formula	space group	case	method	remark	result
H loss from cyclo[CH(O)CHCHCHCHCHCHCH]* to the surface, giving cyclo[C(O)CHCHCHCHCHCHCH]* + H*, on Cu(111)	-	-	rev-vdW-DF2	-	carbon-hydrogen distance in the activated complex (bond being broken) 1.51 Å; imaginary frequency of the transition state (magnitude, rigid slab) 880 cm^-1; net Bader charge on the adsorbate in the activated complex -0.89 e; ZPE difference between transition state and initial state -0.18 eV
bare AlN(10-10)	-	gain peak (mostly the antisymmetric deformation of CH3 bonded to Al and Si) in the infrared difference spectrum (after less before, reacting groups only, field normal to the surface, 20 cm-1 line width) of the step SiMe3(NMe2) → SiMe3* + NMe2*, 0.9 nm² supercell	r²SCAN+rVV10	not checked against measurements; the product may have lower forms	IR intensity gain per cell, expressed as a single line of equal peak height 3.6 km/mol
methylated amorphous SiO<sub>2</sub> with 2.8 × 10¹⁴ Si-CH<sub>3</sub>/cm² and 1.4 × 10¹⁴ OH/cm² (SiOCH model)	-	reaction O-[C3H9Si]* + MoCl5 → O-MoCl4* + [C3H9Si]Cl at a full inhibitor layer of (dimethylamino)trimethylsilane (bound by SiMe3(NMe2) + H* → SiC3H9* + C2H7N; 0.7 per nm²), cell footprint 1.45 nm², gas pressure set to 10 Pa	transition-state theory on r²SCAN+rVV10	not checked against measurements; one patch of a glass that a learned potential made; the slab may have a lower form; with estimated vibrations	Arrhenius E<sub>a</sub> of the reaction from the adsorbed state at 400 °C 1.81 eV; log10 of the first-order pre-exponential factor for reaction of the adsorbed species in s⁻¹ at 400 °C 11.8; log10 of the rate constant from the adsorbed state in s⁻¹ at 400 °C -1.8; log k<sub>b</sub> (base 10, backward reaction, s⁻¹) at 400 °C -1.8; log10 of the reactive sticking coefficient at 400 °C -15.3
pristine Mo(110)	-	O atom (bonded to 3 Mo of the surface) of reacted CO2 (split into O (on Mo) and CO (on Mo)), coverage 0.89 × 10¹⁴ cm⁻²	r²SCAN on r²SCAN+rVV10 geometries	other products may be lower	Bader charge on O in the ground state -1.10 e; Bader charge of O with the core hole (hole charge included) -0.76 e; increase in the adsorbate's Bader electron population with the core hole (an overestimate of the charge transfer) 0.68
the gas-phase silylation NiCl2 + SiH4 → Ni(SiH3)Cl + HCl	-	-	transition-state theory with Eckart tunneling on PBE0-D3(BJ)//ωB97X-D3(BJ)	not checked against measurements	log10 of the high-pressure-limit rate constant (cm³ molecule⁻¹ s⁻¹) at 100 °C -24.4; log10 of the high-pressure-limit rate constant (cm³ molecule⁻¹ s⁻¹) at 200 °C -21.5; log10 of the high-pressure-limit rate constant (cm³ molecule⁻¹ s⁻¹) at 300 °C -19.6; log10 of the high-pressure-limit rate constant (cm³ molecule⁻¹ s⁻¹) at 400 °C -18.3
otherwise H-terminated Ge(001)-(2×1)	-	reaction PH3(g) → PH2* + H* (dissociative adsorption) at the two atoms of one dimer (bare Ge and bare Ge), surface cell area 2.56 nm²	RPBE//r²SCAN+rVV10	r2SCAN+rVV10 missed its lab check on barriers	E<sub>a</sub> from the adsorbed state 0.82 eV; TS energy vs. separated reactants 0.40 eV; activation energy of the reverse reaction 1.42 eV
cobalt at the coincidence-lattice interface of copper (111) with the oxygen-terminated (0001) face of α-quartz SiO<sub>2</sub>	-	most open Cu site, solute density 1/0.66 nm⁻², coincidence cell 4:1, twist 0°, ε(SiO<sub>2</sub>) = 2.8%, 2.8%	DFT-r2SCAN	not checked against measurements; an idealized interface, with no sites tried inside the SiO2	E<sub>seg</sub> relative to a substitutional site in bulk Cu (negative if bound) -0.35 eV
Si	-	B<sub>Si</sub>-Mn<sub>i</sub> pair, charge 0, spin 2, about Cs symmetry, nucleus: Si with 4 Si at 2.35 to 2.47 Å and 1 Mn at 2.41 Å, 2.41 Å from the atom with the most spin	r²SCAN on HSE06 geometries	the isotropic part lacks core polarization	A<sub>iso</sub>(²⁹Si) 7.28 MHz; silicon-29 dipolar hyperfine coupling constant (A∥ − A<sub>iso</sub>)/2 1.80 MHz
anatase TiO2 with 1 Sc for Ti and 1 P for Ti in 8 formula units	-	lowest arrangement found, stress-free, space group Cm, the ideal anatase cell's axes a ≤ b, single domain at 0 K and fixed strain	DFT (LDA)	the same calculation in r2SCAN+rVV10 missed its lab check	ΔD/(ε<sub>0</sub> ΔE) along a between E = ±1 MV/cm 31.2; a-axis polarisation induced by a field of 1 MV/cm 2.68 μC/cm²; volumetric energy density on charging to 1 MV cm⁻¹ along a 1.33 J/cm³
polar orthorhombic (Pca21) HfO2 with Si on 6.25% of the cation sites	-	(001) film at 0% biaxial strain, one quasi-random Hf30Si2O64 cell, single domain, axis 1 the long one and 3 along the polarization as counted from fluorite	DFT-r2SCAN	not checked against measurements	elastic constant C<sub>11</sub> 259 GPa; elastic constant C<sub>22</sub> 390 GPa; elastic constant C<sub>33</sub> 378 GPa; elastic constant C<sub>23</sub> 134 GPa; elastic constant C<sub>13</sub> 62 GPa; elastic constant C<sub>12</sub> 113 GPa
brookite (TiO<sub>2</sub>)_8 cell with 1 O missing and 2 Gd occupying Ti positions	-	fully optimized lattice, most stable atomic arrangement found	r²SCAN+rVV10	this method missed its lab check; the brookite cell is partly reconstructed; these methods wrongly put other TiO2 phases below rutile; the brookite cell's phonons weren't tested	energy relative to rutile -186.1 meV per formula unit
La-substituted wurtzite AlN (33.3% cation-site substitution)	-	(0001) film, ε<sub>xx</sub> = ε<sub>yy</sub> = -2%, single SQS cell (Al<sub>32</sub>La<sub>16</sub>N<sub>48</sub>), single ferroelectric domain	DFT (LDA)	not checked against measurements	33 component of the piezoelectric stress tensor e 0.96 C/m²; 31 component of the piezoelectric stress tensor e -0.96 C/m²; 15 component of the piezoelectric stress tensor e -0.93 C/m²; effective piezoelectric stress coefficient e<sub>31</sub>,f of a clamped film -1.37 C/m²
ZrO<sub>2</sub> (polar orthorhombic Pca2₁) doped with Sr on 3.12% of the cation sublattice and charge-balanced by vacancies on 1.56% of O sites	-	(111) layer strained biaxially by +1%, random alloy modelled by a single Zr<sub>31</sub>SrO<sub>63</sub> SQS, no domain walls, long axis as 1 and polarization direction as 3, fluorite taken as the nonpolar reference	DFT-PBEsol	not checked against measurements	elastic constant C<sub>44</sub> 75 GPa; elastic constant C<sub>55</sub> 69 GPa; elastic constant C<sub>66</sub> 100 GPa
InGaZnO4 (R3m) with H on 2.78% of the O sites (1.4×10²¹ cm⁻³)	-	crystal with Ga and Zn in separate layers, periodic array of neutral dopants, site beside 1 Ga and 3 Zn, at the undoped r2SCAN lattice, site symmetry m, no spin-orbit coupling	DFT-r2SCAN	not checked against measurements	band velocity at E<sub>F</sub> normalised to the undoped value after correction for band folding by the dopant array 0.90; Fermi-surface spectral weight of the unfolded band 90 %; H-projected weight of the band at E<sub>F</sub> 0.6 %; host band weight on the substitution site before doping (at the Fermi surface) 1.2 %
monoclinic HfO<sub>2</sub>	-	Vac<sub>Hf</sub>-H<sub>i</sub> pair, net charge -3 e	DFT-r2SCAN	-	O Bader charge (one atom, 3.8 Å from the defect center) -1.36 e; Hf Bader charge (one atom, 3.9 Å from the defect center) 2.64 e
clean anatase TiO<sub>2</sub>(101) with adsorbed TiCl<sub>4</sub>	-	undissociated, 0.86 molecules/nm²	RPA@PBEsol//r²SCAN+rVV10	not checked against measurements	adsorption energy E<sub>ads</sub> (negative = exothermic) -1.41 eV
Zn + Pd system (two neutral atoms in free space)	-	vs. E<sub>cm</sub>, classical scattering on the repulsive part of V(r), lowest state found	scalar-relativistic Hartree-Fock	not checked against measurements	momentum transfer cross-section σ<sub>mt</sub> at a collision energy of 100 eV 4.32 Å²; momentum transfer cross-section σ<sub>mt</sub> at a collision energy of 300 eV 2.69 Å²; momentum transfer cross-section σ<sub>mt</sub> at a collision energy of 1000 eV 1.46 Å²; momentum transfer cross-section σ<sub>mt</sub> at a collision energy of 3000 eV 0.793 Å²
surface reaction RuCl2(CO)3_ads → RuCl2(CO)2_ads + CO_ads on Ru(0001) with a H precoverage of 9.8 × 10¹⁴ atoms/cm²	-	1.02 nm² cell	r²SCAN+rVV10//rev-vdW-DF2	the same calculation in rev-vdW-DF2 missed its lab check on clean surfaces' barriers	transition-state energy relative to the adsorbed reactant 0.11 eV; energy of the activated complex relative to the reactant in the gas phase -4.00 eV; transition-state energy relative to that on the clean surface, both referenced to the gas phase 1.22 eV
a free-standing (111) film of 6 cation layers cut from polar orthorhombic (Pca21) Hf0.5Zr0.5O2	-	polar axis c, Hf and Zr in alternate planes, bare	r²SCAN+rVV10	not checked against measurements	polar displacement ratio u<sub>mid</sub>/u<sub>bulk</sub> (mid-film component along u<sub>bulk</sub>) 76 %; in-plane cation–anion polar displacement magnitude δ<sub>∥</sub> at the film center 0.224 Å; cation off-centering with respect to the anion sublattice in the middle of the film, toward the positive face 0.061 Å
gas-phase reaction Si(OSiMe3)4 → Si(OSiMe3)3 + OSiMe3	-	-	a collision-limit estimate on PBE0-D3(BJ)	not checked against measurements	log10 of the upper-bound first-order rate constant (s⁻¹) in the high-pressure limit at 200 °C -44.4; log10 of the upper-bound first-order rate constant (s⁻¹) in the high-pressure limit at 300 °C -33.1; log10 of the upper-bound first-order rate constant (s⁻¹) in the high-pressure limit at 400 °C -25.1
the reaction Al(C2H5)3* → Al(C2H5)2* + C2H5* on Al/Ir-terminated IrAl(110)	-	-	optB88-vdW//rev-vdW-DF2	the same calculation in rev-vdW-DF2 missed its lab check; a bond is so stretched that an adsorbate may be little more than its pieces; it probably has a faster way to split; no saddle, as the path falls straight to the products; the top lies below the separated reactants or products	E<sub>max</sub>(proposed path) − E(adsorbed reactant) -0.04 eV
GaMe3 adsorbed on bare hexagonal La2O3(0001)	-	undissociated, 0.83 molecules/nm²	rev-vdW-DF2//r²SCAN+rVV10	not checked against measurements	adsorption energy E<sub>ads</sub> (negative = exothermic) -1.47 eV
amorphous In-Ga-Zn-O (In:Ga:Zn = 4:2:3)	-	O atom (neighbours Ga at 1.91 Å (which has 4 O), Zn at 2.03 Å (4 O), In at 2.11 Å (4 O), In at 2.22 Å (5 O); 2.43 Å from the defect) at an O vacancy (charge +2; the missing O was bonded to 2 In, 1 Ga and 1 Zn; nearest metals In at 2.0 Å, Zn at 2.3 Å, Ga at 2.3 Å, In at 2.7 Å and In at 3.4 Å)	HSE06 ΔSCF on r²SCAN geometries	not checked against measurements; a learned potential made the glass; the structure isn't a minimum in HSE06; without the cell's charged background, about 0.2 eV higher per unit of positive charge	ΔBE(O 1s) relative to the O mean in the defect-free film 0.80 eV
InGaZnO4	P2/m	vacancy of In, Ga and Zn ordered in rows, charge -2, spin 1/2, on the In site with 6 O at a mean 2.19 Å, about Cs symmetry, nucleus: In with 6 O at 2.13 to 2.23 Å, 5.07 Å from the atom with the most spin, mean of 2 alike	r²SCAN on HSE06 geometries	the sign means little, as η is near 1	NQCC of ¹¹⁵In 145 MHz